At the RPBE level, the Σ11 (332)[1-10] symmetric tilt grain boundary in CsCl-type RuAl (remark: not checked against measurements) shows an ideal work of separation of 3.75 J m-2.
According to HSE, a twin boundary parallel to ($\bar{1}$11) in β-phase Ga$_2$O$_3$ (remark: not checked against measurements; the cut leaves faces that lie above the crystal's plain ones) has an ideal work of separation of 1.74 J m-2.
According to GGA-PBEsol, the Σ55 (9-52)[11-2] symmetric tilt grain boundary in bcc W (remark: not checked against measurements) has an ideal work of separation of 5.21 J m-2.
According to RPBE, the Σ37 (750)[001] symmetric tilt grain boundary in bcc Nb (remark: not checked against measurements) has an ideal work of separation of 3.28 J m-2.
At the GGA-PBEsol level, the Σ29 (423)[11-2] symmetric tilt grain boundary in fluorite CoSi2 (remark: not checked against measurements; may include another fault beside the boundary; a lower structure may exist) shows an ideal work of separation of 2.98 J m-2.
At the GGA-PBEsol level, the Σ17 (410)[001] symmetric tilt grain boundary in L12 Al3Sc (remark: not checked against measurements) shows an ideal work of separation of 2.39 J m-2.
According to RPBE, the Σ37 (610)[001] symmetric tilt grain boundary in fcc Ag (remark: not checked against measurements) has an ideal work of separation of 0.90 J m-2.
According to r²SCAN, the (338)[1$\bar{1}$0] symmetric tilt grain boundary in WSi$_2$ with the C11b structure (remark: not checked against measurements; a lower structure may exist) has an ideal work of separation of 3.31 J m-2.
At the RPBE level, Rh (fcc) Σ=3 asymmetric tilt boundary, GB planes (331)/(5 5 11), rotation axis [1$\bar{1}$0] (remark: not checked against measurements) shows an ideal work of separation of 3.65 J m-2.
At the r²SCAN level, the Mo/Mo via interface, bcc (001) on both sides, with 6.7 O atoms/nm² at the interface (listed from the bottom up, close-packed rows parallel) (remark: this method missed its lab check; an idealized interface; it has moments that may be an artifact) shows a W$_{sep}$ (weakest cleavage plane) of 4.02 J m-2.
According to r²SCAN, the NiAl(110)/C/NiAl(110) sandwich (CsCl-type NiAl, 6.9 C atoms per nm²) (listed from the bottom up, close-packed rows parallel) (remark: this method missed its lab check; an idealized interface; a lower structure may exist) has a W$_{sep}$ (weakest cleavage plane) of 2.63 J m-2.
At the GGA-PBEsol level, the Σ5 (430)//(100) asymmetric [001] tilt boundary in fcc Cu (remark: not checked against measurements) shows an ideal work of separation of 2.94 J m-2.
According to RPBE, [1$\bar{1}$00] symmetric tilt grain boundary with (11$\bar{2}$9) boundary plane in hcp Ru (remark: not checked against measurements) has an ideal work of separation of 3.67 J m-2.
According to r²SCAN, the [1$\bar{1}$0] asymmetric tilt Σ3 (55$\bar{1}$)/(117) GB of Ge (diamond structure) (remark: not checked against measurements; may not be converged; may depend on the cell's size) has an ideal work of separation of 1.96 J m-2.
At the r²SCAN level, the Σ67 (337)[1-10] symmetric tilt grain boundary in rock-salt TaC (remark: not checked against measurements) shows an ideal work of separation of 4.08 J m-2.
According to HSE, the Σ21 (111) twist grain boundary in rock-salt MgO (remark: not checked against measurements) has an ideal work of separation of 3.94 J m-2.
At the GGA-PBEsol level, the (305)[010] symmetric tilt grain boundary in MoSi$_2$ with the C11b structure (remark: not checked against measurements; a lower structure may exist) shows an ideal work of separation of 3.60 J m-2.
At the RPBE level, the β-Sn (101)[010] symmetric tilt grain boundary (remark: not checked against measurements; the cut leaves faces that lie above the crystal's plain ones) shows an ideal work of separation of 0.56 J m-2.
According to RPBE, the Σ31 (7-32)[11-2] symmetric tilt grain boundary in bcc Ta (remark: not checked against measurements) has an ideal work of separation of 3.86 J m-2.
At the r²SCAN level, the Σ51 (117)[1-10] symmetric tilt grain boundary in fluorite NiSi2 (remark: not checked against measurements; a lower structure may exist; may depend on the cell's size) shows an ideal work of separation of 2.47 J m-2.
At the GGA-PBEsol level, the Σ7 (21-30) twin boundary in WC-type WC (remark: not checked against measurements) shows an ideal work of separation of 5.26 J m-2.
According to r²SCAN, the (32$\bar{5}$2)-twin boundary in WC-prototype MoP (remark: not checked against measurements) has an ideal work of separation of 3.26 J m-2.
At the GGA-PBEsol level, the (410)[001] symmetric tilt CSL boundary (Σ = 17) in B1-phase TiC (remark: not checked against measurements) shows an ideal work of separation of 2.25 J m-2.
At the GGA-PBEsol level, the Σ39 (111) twist grain boundary in fcc Ir (remark: not checked against measurements) shows an ideal work of separation of 4.43 J m-2.